DFT results

| Crystal | Symmetry | System | Functional | Remark | Result |
|---|---|---|---|---|---|
| alpha-cristobalite SiO2 (101) surface carrying 4.9 × 10¹⁴ single silanols/cm² | - | band of the Hf-O stretch of O bonded to Hf and Zn (mixed with the Zn-O stretch of O bonded to Hf and Zn; Si-O stretch of OH bonded to Si; one mode per cell) at the reacting site after the step Zn-O-H* + HfCl4 → Zn-O-HfCl3* + HCl (earlier: ZnMe2 binds at O-H and loses Me as CH4, then H2O replaces the grafted group's Me with OH, releasing CH4), 1.6 nm² cell | PBEsol | not checked against measurements; the product may have lower forms; rough, from few k-points | IR intensity per cell summed over both in-plane directions 73 km/mol |
| monoclinic HfO2 | P2_1/c, monoclinic | Ag on the Hf site, charge +1, atom: O with 3 Hf at 2.06 to 2.12 Å, 2.8 Å from the defect | r2SCAN | - | ground-state Bader charge of O -1.29 e; change in O Bader charge relative to the perfect crystal 0.06 e |